tetragonal niobium aluminum antimonide Nb2AlSb3 [P-4m2], neutral native Sb interstitial (Sb_i), periodic cell with 24 atoms by OFR2 -> DOS within ~0.4 eV of E_F 0.382 states/eV per atom